With DFT (r2SCAN), we obtain for Fe₂Rh₅Pd [I4/mmm] a shear elastic modulus of 117 GPa, a modulus of elasticity in tension of 302 GPa, a Poisson coefficient of 0.29, a mass per unit volume of 11.2 g/cm³, a hydrostatic bulk modulus of 236 GPa and a universal anisotropy of 0.69. With DFT (r2SCAN), we obtain for TiW [I4/mmm] a real relative permittivity (n² − k²) at 633 nm of -2.0 and an absorptive part ε_2 of the complex permittivity for 633 nm light of 17. With hybrid DFT (HSE06), we obtain for MgMnInO₄ [P4₁22] a theoretical E_g of 2.88 eV. With r2SCAN+U, we obtain for Sr₂CoReO₆ [R3̄] a maximum ρλ over the transport axes of 433 ×10⁻¹⁶ Ω m² and a degree of spin polarization of the current of -100 %.